RPBE on r2SCAN geometries predicts that Mg migration by the vacancy mechanism in TiB2 (space group P6/mmm) (on Ti's site, paired with a vacancy of Ti, rich limits set by the pure elements or spontaneous vacancies, ignoring other compounds) (remark: the same calculation in r2SCAN missed its lab check; may not be converged with the cell's size; diffusion in real samples may be far faster) has an activation energy of diffusion with equilibrium vacancies, Ti-rich of 10.52 eV and an activation energy of diffusion with equilibrium vacancies, B-rich of 7.42 eV.